DFT results

Within optB88-vdW, KTlLi<sub>3</sub>I<sub>5</sub> (Cm, no. 8) (remark: doubtful: it includes the strain energy of another functional's geometry) is found to have an E<sub>mix</sub> (ref. K<sub>2</sub>Li<sub>3</sub>I<sub>5</sub> and Tl<sub>2</sub>Li<sub>3</sub>I<sub>5</sub>, both C2/m) of 0.417 meV per atom.